DFT results

| Crystal | Space group | System | Method | Remark | Substitutional energy [eV] |
|---|---|---|---|---|---|
| wurtzite BP | P63mc | Mn substituting for B, 1 in 36 | r2SCAN meta-GGA | - | 3.21 |
| PtMgTe | F-43m, cubic | selenium on the tellurium site (Se(Te)), 1 in 8 | revTPSS | doubtful: it includes the strain energy of another functional's geometry | 0.32 |